Calculated properties

amorphous In-Ga-Zn oxide (In:Ga:Zn = 10:1:1), O atom (bonded to 2 In, 1 Ga and 1 Zn; 2.99 Å from the defect) at an O vacancy with one H 2.5 Å away (charge -1; as H on metal; the missing O was bonded to 3 In and 1 Ga; the metals nearest to the vacant site are Ga at 1.6 Å, In at 2.1 Å, In at 2.2 Å, In at 2.4 Å and In at 3.6 Å) / LAK on r²SCAN geometries (remark: such values missed their lab check; a learned potential made the glass; the structure isn't a minimum in HSE06; metals trap two of the electrons, and in HSE06 such forms are almost never as stable as charge +1) / nuclear quadrupole coupling constant C_Q of ¹⁷O: -2.35 MHz
wurtzite gallium(III) nitride, tungsten dopant on a gallium site (W_Ga), charge +1, spin 1, about C3v symmetry, nucleus: Ga with 4 N at 1.93 to 1.99 Å, 3.16 Å from the atom with the most spin, mean of 3 alike / DD-PBE0 on HSE06 geometries / CQ(⁶⁹Ga): 16.3 MHz / net spin within the atom's Voronoi cell: 0.014 electrons
monoclinic (P21/c) Hf0.5Zr0.5O2 with Ti on 12.5% of the cation sites, clamped to the polar phase's (111) plane at +2% biaxial strain, in its own lowest orientation, one quasi-random Hf14Zr14Ti4O64 cell / r²SCAN+rVV10 / average Z*_Born(Ti): 5.19 e / average Z*_Born(Hf): 5.27 e / average Z*_Born(Zr): 5.32 e / average Z*_Born(O): -2.64 e
uncovered (110) face of molybdenum, band of the C-H stretch of CH3 bonded to Mo and Si (the lower in wavenumber of 2 such; 2 modes per cell) at the reacting site after the step SiMe3(NMe2) → SiMe3* + NMe2*, cell area 1.1 nm² / rev-vdW-DF2 (remark: the product may have lower forms) / average bond length for the stretching mode: 1.137 Å
HZO (HfZrO4) in Pc, monoclinic, gallium–tungsten defect pair (Ga_Hf–W_Hf), ordered alloy, ground-state structure in each charge state / HSE06 (remark: not checked against measurements) / charge-state -1 relaxation volume, Fermi level pinned to the valence band edge: -3.2 Å3 / relaxation volume at charge -1, Fermi level at the bottom of the conduction band: -4.9 Å3
amorphous mixed oxide of indium, gallium and zinc in the atomic proportions 1:4:1, O atom (bonded to 1 In and 2 Ga; 2.89 Å from the defect) at interstitial H (charge +1; as a hydroxyl; nearest metals Ga at 2.3 Å, Zn at 2.4 Å, Zn at 2.4 Å, Ga at 2.7 Å and Ga at 3.0 Å) / LAK on r²SCAN geometries (remark: such values missed their lab check; a learned potential made the glass; the sign means little, as η is near 1) / nuclear quadrupole coupling constant C_Q of ¹⁷O: -4.24 MHz
β-Si3N4(0001) with 6.0 NH2 and 6.0 NH per nm², band of the antisymmetric N-H stretch of hydrogen-bonded NH2 bonded to Ru and Si (one mode per cell) at the reacting site after the step Ru(chd)(CO)3 → Ru(chd)(CO)2* + CO (chd = 1,3-cyclohexadiene), 1.5 nm² cell / rev-vdW-DF2 (remark: not checked against measurements; the product may have lower forms) / per-cell infrared absorption intensity for light polarized normal to the surface: 0.0 km/mol
gas-phase formation of Re(NH2NH)Cl4 and HCl from ReCl5 and N2H4 by protonolysis / PBE0-D3(BJ)//ωB97X-D3(BJ) (remark: the same calculation in ωB97M-V missed its lab check on transition metals' reaction enthalpies; strong spin-orbit coupling is left out) / molar reaction enthalpy ΔrH at T = 298 K: -76.7 kJ mol⁻¹
otherwise H-covered Si(001)-2×1, band of the Si-Ge stretch of GeH3 bonded to Si (mixed with the motion of the slab's own bonds; one mode per cell) at the reacting site after the step Ge2H6(g) → GeH3* + GeH3* (at the two atoms of one dimer (bare Si and bare Ge)), 2.4 nm² cell / r²SCAN+rVV10 (remark: not checked against measurements; the product may have lower forms; less sure, as it couples to atoms that were held) / per-cell infrared absorption intensity for light polarized normal to the surface: 0.0 km/mol
NiF2(110), reaction NiBr* + F* → Ni vacancy + NiFBr(g) at a top Ni atom (originally bonded to 5 F), 1.20 nm² surface cell / ωB97M-V//r²SCAN+rVV10 (remark: not checked against measurements; a state may be metastable) / etch product desorption energy: 4.92 eV
the second intermediate in the aqueous cleavage of the Si-N bond of SiF3-NHSiH3 (a cluster model of silicon nitride) by H3PO4, no further explicit waters, etchant at 1 mol/L, associative path; at this point: adduct / B3LYP-D4/C-PCM / distance between the central Si and the leaving N: 1.933 Å / Si-O bond length (entering group): 1.674 Å / angle between the newly formed bond and the leaving-group bond: 86 deg
Ta(110) with a terrace Br density of 3.3 per nm², etch step *TaBr + *Br → TaBr2(g) (the Ta is an adatom, and takes Br from the terrace), 1.23 nm² surface cell / r²SCAN+rVV10 (remark: the open-shell product is less sure) / zero-point correction to the reaction energy to the separated products: -0.04 eV
Cl transfer to the surface (Al(CH3)2Cl* → Al(CH3)2* + Cl*) on the Al-terminated RuAl(100) slab with a preadsorbed Ru layer of 22.3 atoms nm⁻², surface cell area 1.07 nm² / rev-vdW-DF2 (remark: the layer has a lower arrangement that the search missed; the program warned about an electronic state; the layer rearranges into a lower form than its reference; the layer is metastable) / Al-Cl bond length in the transition state (breaking bond): 2.90 Å / rigid-slab imaginary frequency at the first-order saddle point, given as a positive number: 60 cm⁻¹ / net adsorbate charge at the transition state from Bader analysis: 0.27 e / ZPVE correction to the forward barrier height: -0.01 eV
boron nitride (BN) in P63mc, hexagonal, B4 structure, fully relaxed (pure) shear in the (10-10)[-12-10] system / PBEsol / shear force per unit deformed area at 21% shear strain: 69.5 GPa / shear force per unit deformed area at 24.5% shear strain: 74.9 GPa / shear force per unit deformed area at 26.2% shear strain: 75.1 GPa / shear force per unit deformed area at 27.1% shear strain: 74.4 GPa
the gas-phase reaction Hf(CH3O)(MeCp)2(CH3) + cyclo[CH2SiH2CH2SiH2] → Hf(CH2SiH2CH2SiH2(cyclo[CHCHCHCHC(CH3)]))(CH3O)(MeCp)(CH3), second reactant: a molecular model of a carbosilane ring of two Si; surface modeled: a low-k organosilicate / PW6B95-D3(BJ)//ωB97X-D3(BJ) (remark: not checked against measurements) / molar reaction enthalpy ΔrH at T = 298 K: 53.2 kJ mol⁻¹
anatase TiO2 in I41/amd, Y on Ti's site next to Y on Ti's site, charge -1, spin 1/2, about C1 symmetry, nucleus: Y with 6 O at 2.10 to 2.28 Å, part of the defect, 4.64 Å from the atom with the most spin / HSE06 (remark: the isotropic part lacks core polarization) / ⁸⁹Y hyperfine A-tensor eigenvalue of smallest magnitude: 0.22 MHz / intermediate-magnitude principal value of the ⁸⁹Y hyperfine tensor: 0.28 MHz / ⁸⁹Y hyperfine A-tensor eigenvalue of largest magnitude: 0.29 MHz
SiO2 on Si3N4, O vacancy (charge +2; 5.2 Å into the amorphous SiO2 from the interface; nearest its centre are Si at 2.2 Å, O at 2.2 Å and O at 2.3 Å) in a stack / PBEsol on HSE06 geometries (remark: atoms' shifts narrowly missed their lab check; one small model of the interface) / defect-induced O 1s BE shift in the initial-state approximation (one atom, 2.9 Å from the defect center): 1.55 eV / defect-induced O 1s BE shift in the initial-state approximation (one atom, 3.0 Å from the defect center): 1.21 eV / defect-induced Si 2p BE shift in the initial-state approximation (one atom, 3.1 Å from the defect center): 1.39 eV / defect-induced O 1s BE shift in the initial-state approximation (one atom, 3.2 Å from the defect center): 2.56 eV / defect-induced Si 2p BE shift in the initial-state approximation (one atom, 3.6 Å from the defect center): 1.64 eV / defect-induced O 1s BE shift in the initial-state approximation (one atom, 3.7 Å from the defect center): 1.15 eV
monoclinic ZrO2 in P21/c, Tc on Zr's site, charge +3, atom: Zr with 7 O at 2.04 to 2.34 Å, 4.0 Å from the defect / PBEsol ΔSCF on r²SCAN geometries (remark: such values missed their lab check, which had only other elements) / ΔEB(Zr 3d) relative to the perfect crystal: 0.67 eV
hydrolytic cleavage of the indium–arsenic bond of the InAs model compound In(OH)2(H2O)-AsH2 by H3O⁺ in aqueous acid, no added explicit water, 1 mol L⁻¹ etchant, hydrolytic cleavage path / DLPNO-CCSD(T)/CBS//B3LYP-D4 plus ωB97M-V/SMD solvation (remark: this method missed its lab check; includes the metal's uptake of water; the metal may hold too few waters; with so few waters the separated reactants lie too high, so the etchant seems too reactive) / Gibbs free energy of association of the separated reactants into the reactant complex at 25 °C: -95.5 kJ mol⁻¹ / ΔG_TS1 relative to infinitely separated reactants (transfer of 2 H), 25 °C: 34.7 kJ mol⁻¹ / G_INT − ΣG(isolated reactants) at 25 °C for the intact-bond intermediate with nothing new on the metal apart from water: -41.9 kJ mol⁻¹ / G(TS2) − G(separated reactants) for the In–As bond-breaking step at 25 °C: -6.2 kJ mol⁻¹ / Gibbs free energy of the product complex relative to the separated reactants at 25 °C: -10.5 kJ mol⁻¹
bixbyite In2O3 in Ia-3, C on O's site next to Sn on In's site, charge 0, spin 1/2, on the In site with 6 O at a mean 2.18 Å, about C1 symmetry, nucleus: In with 5 O at 2.14 to 2.43 Å and 1 C at 2.18 Å, 2.18 Å from the atom with the most spin / PBEsol on HSE06 geometries / indium-115 quadrupole coupling constant eQV_zz/h: -236 MHz / net spin within the atom's Voronoi cell: 0.000 electrons
Er-doped antipolar orthorhombic Pbca ZrO2 with 6.25% Er on the cation sites and 1.56% charge-compensating O vacancies on the O sites, Zr30Er2O63 SQS supercell, one configuration, matched to the polar phase's (111) plane at 0% biaxial strain, own lowest-energy orientation / r²SCAN+rVV10 (remark: not checked against measurements) / pseudocubic short-axis length: 5.053 Å / bpc (apc ≤ bpc ≤ cpc): 5.114 Å / longest pseudocubic lattice constant: 5.270 Å
monoclinic ZrO2, space group P21/c, with Mg on 6.25% and Mo on 6.25% of cation sites, zero pressure, one Zr28Mg2Mo2O64 SQS / HSE06 on r²SCAN+rVV10 geometries (remark: not checked against measurements) / ΔE_HOMO relative to the polar Pca2_1 phase, aligned at the anions: -0.01 eV / conduction band minimum relative to that of the polar Pca21 phase (aligned at the anions): -0.10 eV
an antiparallel bilayer of MgBr2 on HfSe2 in AbC CbA stacking, sites lettered from the bottom, anions in capitals, strained to a common lattice / HSE06-D3(BJ) on r²SCAN+rVV10 geometries (remark: not checked against measurements; sensitive to the layer spacing, which this method didn't relax) / total energy relative to the AbC AcB stacking: 90.32 meV per unit cell
polar orthorhombic (Pca21) HfO2 with Sn on 6.25% of the cation sites, (111) film at +2% biaxial strain, one quasi-random Hf30Sn2O64 cell, uniform polarization reversal through the tetragonal structure / LDA (remark: the same calculation in r2SCAN+rVV10 missed its lab check; the tetragonal structure is distorted; real films switch at far lower fields) / intrinsic Ec from the steepest slope of the path (forward): 13.4 MV/cm / backward-switching intrinsic Ec, from the steepest gradient of the energy–polarization path: 18.1 MV/cm
amorphous In-Ga-Zn oxide (In:Ga:Zn = 3:1:1), In atom (bonded to 5 O; to 6 O without the defect; 2.43 Å from the defect) at an O vacancy (charge 0; the missing O was bonded to 3 In and 1 Zn; nearest metals In at 1.8 Å, In at 2.1 Å, Zn at 2.4 Å, In at 2.4 Å and Ga at 2.9 Å) / r2SCAN (remark: such values missed their lab check, which had only other elements; a learned potential made the glass) / ¹¹⁵In NQCC (C_Q): -240 MHz / ηQ: 0.34
atomic Ir adsorbed on Ir(100) / rev-vdW-DF2 / nearest-neighbour distance from adsorbate Ir to surface Ir: 2.54 Å
ZrF4(100) in the β phase, ligand transfer F* + SiFCl3 → Cl* + SiF2Cl2, which hands Cl to a top Zr atom (originally bonded to 6 F), 1.54 nm² surface cell / r²SCAN+rVV10 / difference in zero-point energy between the transition state and the adsorbed state (TS minus adsorbed): 0.00 eV / ΔZPE of the transition state relative to the separated reactants: 0.03 eV / ΔZPE of adsorption before reaction: 0.03 eV
zircon (ZrSiO4), boron dopant on an oxygen site (B_O) / r²SCAN with HSE06 band edges / ZPL energy for hole capture by the +2 charge state: 3.54 eV / E_rel (h⁺ capture at q = +2): 1.75 eV / mean phonon energy ħω for hole capture at q = +2: 76 meV / S (Huang–Rhys, lower bound) for h⁺ capture at q = +2: 23.2 / classical barrier ΔEb for non-radiative hole capture in the +2 charge state: 0.45 eV / luminescence band width at room temperature for capture of a hole by the defect with charge +2: 0.90 eV
wurtzite aluminum nitride in P63mc, hexagonal, calcium–sulfur defect pair (Ca_Al–S_N), charge 0, atom: Al with 3 N at 1.85 to 1.87 Å and 1 S at 2.18 Å, 2.2 Å from the defect / HSE06 ΔSCF on r²SCAN geometries (remark: such values missed their lab check, which had only other elements) / ΔEB(Al 2p) relative to the perfect crystal: 0.28 eV
amorphous InZnO_x (In/Zn = 2/1), O atom (bonded to 3 In and 1 Zn; 3.99 Å from the defect) at an O vacancy (charge 0; the missing O was bonded to 3 In and 1 Zn; nearest metals Zn at 1.8 Å, In at 1.8 Å, In at 2.5 Å, In at 2.7 Å and Zn at 3.8 Å) / r2SCAN (remark: not checked against measurements; a learned potential made the glass; with the core hole its sign may differ) / initial-state chemical shift of the O 1s binding energy from its mean in the defect-free film: -0.20 eV / defect-induced initial-state shift in the O 1s binding energy of the same atom: -0.43 eV
gas-phase reaction Hf(MeCp)2(CH3)2 + cyclo[NHSiH2NHSiH2] → Hf(NHSiH2NHSiH2(cyclo[C(CH3)CHCHCHCH]))(MeCp)(CH3)2, second reactant: a molecular model of a silazane ring of two Si; surface modeled: silicon nitride / transition-state theory with Eckart tunneling on ωB97M-V//ωB97X-D3(BJ) (remark: not checked against measurements; a structure keeps a stray imaginary mode; a lower saddle may exist) / log10 of the fraction of collisions leading to reaction at 100 °C (high-pressure limit): -25.1 / log10 of the fraction of collisions leading to reaction at 200 °C (high-pressure limit): -21.3 / log10 of the fraction of collisions leading to reaction at 300 °C (high-pressure limit): -18.8 / log10 of the fraction of collisions leading to reaction at 400 °C (high-pressure limit): -17.0
SiO2 (amorphous, surface OH: 4.1 nm⁻²), band of the rock of CH3 bonded to O (2 modes per cell) at the reacting site after the step O-H* + SiMe3(OMe) → O-SiMe2(OMe)* + CH4, cell area 1.5 nm² / PBEsol (remark: not checked against measurements; one small patch, and a learned potential made the glass; the product may have lower forms) / per-cell infrared absorption intensity for light polarized normal to the surface: 28 km/mol